First-principles data

Mg₃Hg₂Se₂Te₃ (Imm2) by r²SCAN (remark: without LO-TO splitting) → highest Γ-point phonon frequency 292 cm^-1
Pt₃AuSn₈ (R3̄) by PET-MAD-S 1.6 (machine-learned potential) → softest optical mode frequency at q = 0 (negative if unstable) 41.28 cm^-1
Nb₃MoAs₆ (Cm), pressurized to 6 GPa by HSE → density of states within about 0.2 eV of the Fermi energy 0.258 states/eV per atom
V₆N (P3̄1m) by GGA-PBEsol → crystallographic density Dx 6.245 g/cm3, mean distance to the closest neighbouring atom 1.956 angstrom, lattice parameter along the a axis 4.631 angstrom, unit-cell parameter c 4.577 angstrom, first-shell ⟨d⟩ at the V site 1.956 angstrom
Ba₃SrO₄ (Amm2) by HSE → calculated bandgap energy 3.02 eV
Ca2Al3Ga5 (Amm2) by HSE (remark: doubtful: it includes the strain energy of another functional's geometry) → formation energy from the elements -0.31 eV per atom
ZrSn₃S₆Te₂ (P3m1) by r2SCAN+D3(BJ) → crystallographic density Dx 4.959 g/cm3, mean distance to the closest neighbouring atom 2.636 angstrom, lattice parameter along the a axis 3.748 angstrom, unit-cell parameter c 24.63 angstrom, average nearest-neighbor distance at the 3-coordinate Zr site 2.535 angstrom
TiNi₂ (Immm), in the VNi₂ lattice by PBEsol+SOC → density of states within about 0.2 eV of the Fermi energy 0.738 states/eV per atom